{"compound": "GaAl7N8", "space_group": "Cm", "system": "Fe_Al, ordered alloy, Wyckoff position 2a, coordinated by 4 N at an average distance of 1.90 Å", "method": "r2SCAN with HSE06 band edges", "remark": "this method missed its lab check on levels", "zero-phonon line for hole capture in charge state -1 [eV]": 3.62, "relaxation energy E_rel (hole capture, initial charge -1) [eV]": 0.60, "average phonon energy for hole capture in charge state -1 [meV]": 83, "lower-bound Huang-Rhys factor for capture of a hole by the defect with charge -1": 7.2, "classical activation barrier to radiationless hole capture at a centre of charge -1 [eV]": 3.80, "FWHM at 300 K of the luminescence from hole capture by a centre of charge -1 [eV]": 0.55}
{"compound": "ScAl7N8", "space_group": "Cm", "system": "Zn_i, ordered alloy", "method": "r2SCAN with HSE06 band edges", "remark": "a lower state may be missing", "zero-phonon line for hole capture in charge state 0 [eV]": 3.58, "relaxation energy E_rel (hole capture, initial charge 0) [eV]": 0.89, "average phonon energy for hole capture in charge state 0 [meV]": 69, "lower-bound Huang-Rhys factor for capture of a hole by the defect with charge 0": 13.0, "classical activation barrier to radiationless hole capture at a centre of charge 0 [eV]": 2.02, "FWHM at 300 K of the luminescence from hole capture by a centre of charge 0 [eV]": 0.63}
{"compound": "wurtzite beryllium oxide", "space_group": "P63mc", "system": "Li_i", "method": "DD-RSH-CAM", "remark": "a lower state may be missing; this method missed its lab check on levels", "zero-phonon line for hole capture in charge state 0 [eV]": 10.04, "relaxation energy E_rel (hole capture, initial charge 0) [eV]": 3.07, "average phonon energy for hole capture in charge state 0 [meV]": 96, "lower-bound Huang-Rhys factor for capture of a hole by the defect with charge 0": 31.9, "classical activation barrier to radiationless hole capture at a centre of charge 0 [eV]": 3.97, "luminescence band maximum for radiative capture of a hole by the defect with charge 0 [eV]": 6.98}
{"compound": "HfZrO4", "space_group": "Cmmm", "system": "Y on Zr's site", "method": "r2SCAN with HSE06 band edges + a polaron self-interaction correction", "remark": "this method missed its lab check on levels", "E_ZPL (electron capture, initial charge 0) [eV]": 4.75, "relaxation energy E_rel (electron capture, initial charge 0) [eV]": 1.15, "average phonon energy for electron capture in charge state 0 [meV]": 50, "lower bound on the electron–phonon coupling strength (Huang–Rhys S) for electron capture at defect charge 0": 22.9, "classical electron capture barrier for charge state 0 [eV]": 2.80, "emission FWHM at 300 K for electron capture in charge state 0 [eV]": 0.66}
{"compound": "PZT 50/50", "space_group": "R3m", "system": "Na_i", "method": "HSE", "remark": "a lower state may be missing; this method missed its lab check on levels", "zero-phonon line for hole capture in charge state 0 [eV]": 3.09, "relaxation energy E_rel (hole capture, initial charge 0) [eV]": 0.92, "average phonon energy for hole capture in charge state 0 [meV]": 78, "classical activation barrier to radiationless hole capture at a centre of charge 0 [eV]": 1.28, "luminescence band maximum for radiative capture of a hole by the defect with charge 0 [eV]": 2.17, "FWHM at 300 K of the luminescence from hole capture by a centre of charge 0 [eV]": 0.66}
{"compound": "YAG (YAG)", "space_group": "Ia-3d", "system": "W_i", "method": "HSE", "remark": "a lower state may be missing; this method missed its lab check on levels", "zero-phonon line for hole capture in charge state +3 [eV]": 3.28, "relaxation energy E_rel (hole capture, initial charge +3) [eV]": 1.15, "average phonon energy for hole capture in charge state +3 [meV]": 85, "classical activation barrier to radiationless hole capture at a centre of charge +3 [eV]": 0.99, "luminescence band maximum for radiative capture of a hole by the defect with charge +3 [eV]": 2.13, "FWHM at 300 K of the luminescence from hole capture by a centre of charge +3 [eV]": 0.76}
{"compound": "monoclinic As2Se3", "space_group": "P21/c", "system": "interstitial Mg", "method": "r2SCAN+rVV10 with HSE06 band edges", "remark": "a lower state may be missing; a charge may not be stable", "zero-phonon line for hole capture in charge state +1 [eV]": 1.33, "relaxation energy E_rel (hole capture, initial charge +1) [eV]": 0.14, "average phonon energy for hole capture in charge state +1 [meV]": 22, "lower-bound Huang-Rhys factor for capture of a hole by the defect with charge +1": 6.3, "classical activation barrier to radiationless hole capture at a centre of charge +1 [eV]": 2.48, "FWHM at 300 K of the luminescence from hole capture by a centre of charge +1 [eV]": 0.21}
{"compound": "rutile TiO2", "space_group": "P42/mnm", "system": "interstitial Ag", "method": "r2SCAN with HSE06 band edges", "remark": "a lower state may be missing; a charge may not be stable; the guest may have taken a host atom's site", "E_ZPL (electron capture, initial charge +2) [eV]": 1.90, "relaxation energy E_rel (electron capture, initial charge +2) [eV]": 0.69, "average phonon energy for electron capture in charge state +2 [meV]": 61, "lower bound on the electron–phonon coupling strength (Huang–Rhys S) for electron capture at defect charge +2": 11.2, "classical electron capture barrier for charge state +2 [eV]": 0.53, "emission FWHM at 300 K for electron capture in charge state +2 [eV]": 0.53}
{"compound": "zinc-blende aluminum arsenide", "space_group": "F-43m", "system": "Ba_Al", "method": "HSE", "remark": "not checked against measurements", "zero-phonon line for hole capture in charge state -1 [eV]": 1.16, "relaxation energy E_rel (hole capture, initial charge -1) [eV]": 0.27, "average phonon energy for hole capture in charge state -1 [meV]": 27, "lower-bound Huang-Rhys factor for capture of a hole by the defect with charge -1": 10.0, "classical activation barrier to radiationless hole capture at a centre of charge -1 [eV]": 0.72, "luminescence band maximum for radiative capture of a hole by the defect with charge -1 [eV]": 0.89}
{"compound": "ferroelectric LiNbO3", "space_group": "R3c", "system": "interstitial Ru", "method": "DD-RSH-CAM", "remark": "a lower state may be missing; the guest may have taken a host atom's site; this method missed its lab check on levels", "zero-phonon line for hole capture in charge state +3 [eV]": 3.31, "relaxation energy E_rel (hole capture, initial charge +3) [eV]": 1.09, "average phonon energy for hole capture in charge state +3 [meV]": 72, "lower-bound Huang-Rhys factor for capture of a hole by the defect with charge +3": 15.1, "classical activation barrier to radiationless hole capture at a centre of charge +3 [eV]": 1.14, "luminescence band maximum for radiative capture of a hole by the defect with charge +3 [eV]": 2.23}
{"compound": "rhombohedral yttrium oxyfluoride", "space_group": "R-3m", "system": "In_Y", "method": "r2SCAN with HSE06 band edges", "zero-phonon line for hole capture in charge state -2 [eV]": 4.94, "relaxation energy E_rel (hole capture, initial charge -2) [eV]": 1.42, "average phonon energy for hole capture in charge state -2 [meV]": 48, "lower-bound Huang-Rhys factor for capture of a hole by the defect with charge -2": 29.8, "classical activation barrier to radiationless hole capture at a centre of charge -2 [eV]": 2.17, "FWHM at 300 K of the luminescence from hole capture by a centre of charge -2 [eV]": 0.72}
{"compound": "A-lanthanum oxide", "system": "Zn_i", "method": "r2SCAN with HSE06 band edges", "remark": "a lower state may be missing", "zero-phonon line for hole capture in charge state 0 [eV]": 3.45, "relaxation energy E_rel (hole capture, initial charge 0) [eV]": 1.37, "average phonon energy for hole capture in charge state 0 [meV]": 43, "classical activation barrier to radiationless hole capture at a centre of charge 0 [eV]": 0.80, "FWHM at 300 K of the luminescence from hole capture by a centre of charge 0 [eV]": 0.69}